First-principles data

[ωB97M-V/C-PCM//B3LYP-D4] the aqueous cleavage of the Si-Si bond of SiH2(SiH3)-SiH3 (a cluster model of silicon) by HF2⁻, 1 further explicit water, etchant at 1 mol/L, associative path (remark: this method missed its lab check; the change with temperature is unreliable; with so few waters the barrier may be far off): log10 of the Eyring rate per bond in s⁻¹ (80 °C, 1 mol/L of etchant) = -4.0
[CCSD(T)//PBE0-D3(BJ)] gas-phase reaction As(iPr)3 → AsH(iPr)2 + propene (remark: not checked against measurements): activation enthalpy at 298 K (one step) = 257.7 kJ/mol
[r²SCAN+rVV10] bare (1̄11) surface of monoclinic ZrO₂, Cl atom (bonded to Mo, and to Zr of the surface; Cl-Mo 2.70 Å, Cl-surface Zr 2.56 Å) of intact adsorbed MoOCl4, coverage 0.75 per nm² (remark: partly dissociated, with a bond stretched by over 18%): height above the adsorbate-free surface's top heavy atom = 1.7 Å
[r²SCAN on HSE06 geometries] BN [F-43m], O on N's site next to a vacancy of N, charge +1, spin 1/2, about Cs symmetry, nucleus: B with 4 N at 1.55 to 1.57 Å, 2.61 Å from the atom with the most spin, mean of 2 alike (remark: this charge is never the stable one; in a test radical the isotropic part was over 25% off the all-electron value): isotropic ¹¹B hyperfine coupling a = 5.91 MHz, axial ¹¹B hyperfine coupling b (A∥ = a + 2b) = 0.65 MHz
[r2SCAN] B atom occupying an Pd site in amorphous Pd₈₀Si₂₀, mean over sites (remark: a learned potential made the glass): Bader charge of B = 0.36 e, Bader volume of B = 7.2 Å³, magnetic moment of B = 0 μB, distance from B to its nearest atom = 2.04 Å
[r2SCAN] Nb [Im3̄m, #229], in shear on (110) along [1-10], other stresses relaxed (remark: past the first instability in r2SCAN): volume change (at 7% shear strain) = 0.2 %, volume change (at 10.5% shear strain) = 0.4 %, volume change (at 14% shear strain) = 0.7 %, volume change (at 17.5% shear strain) = 1.1 %, volume change (at 19.2% shear strain) = 1.3 %, volume change (at 21% shear strain) = 1.5 %
[PBEsol] Pd_2 on clean TiC(100), lowest form found, unreacted with the surface (remark: the same calculation in r2SCAN+rVV10 missed its lab check): binding energy per atom against isolated adatoms (positive if bound) = 0.23 eV, energy to detach one atom as an isolated adatom = 0.47 eV, energy per atom relative to the bulk metal = 0.63 eV, binding energy per atom against free atoms (positive if bound) = 3.82 eV
[DD-PBE0 on HSE06 geometries] GaN, point defect Ag_{Ga}, charge -1, spin 1/2, about C3v symmetry, nucleus: Ga with 4 N at 1.92 to 1.96 Å, 1.92 Å from the atom with the most spin, mean of 3 alike: quadrupole coupling eQVzz/h of ⁶⁹Ga = 8.96 MHz, net spin on the atom (in its Voronoi cell) = -0.001 electrons
[HSE06] baddeleyite-type HfO₂, Mg_{Hf}–Ti_{Hf} center, net spin 1 μB at charge -1 and 0 μB at charge -2 (remark: one charge is never the lowest (negative U); such energies were too low in their lab check): vertical emission energy if radiative (electron capture at charge -1) = 3.27 eV
[r2SCAN] Mo₂C [Pbcn, #60], vacancy-assisted Pd migration, on Mo's site, paired with a vacancy of Mo, axes a < c < b, rich limits set by the pure elements or spontaneous vacancies, ignoring other compounds (remark: this method missed its lab check; diffusion in real samples may be far faster): activation energy of diffusion with equilibrium vacancies (Mo-rich) = 4.91 eV, activation energy of diffusion with equilibrium vacancies (C-rich) = 4.65 eV
[detailed balance with unit sticking on optB88-vdW//rev-vdW-DF2] adsorbed Al(Me-amd)(C₂H₅)₂ on IrAl(110) with Al/Ir termination, Me-amd: N,N'-dimethylacetamidinate (remark: the same calculation in rev-vdW-DF2 missed its lab check on binding energies): log10 of the desorption rate constant in s⁻¹ (200 °C) = -0.3
[RPBE//r²SCAN+rVV10] MgF₂(110) surface, ligand transfer F* + SiCl4 → Cl* + SiFCl3, which hands Cl to a top Mg atom (originally bonded to 5 F), 1.58 nm² cell (remark: r2SCAN+rVV10 missed its lab check on barriers; a more strongly bound state lies off this path): overall barrier (largest rise from any state to a later one, desorption included) = 1.05 eV